When ScCr2C2 (Fddd) is calculated with DFT-PBE, the a-axis lattice constant is 6.493 Å, the b lattice parameter is 8.169 Å and the c-axis length is 8.420 Å.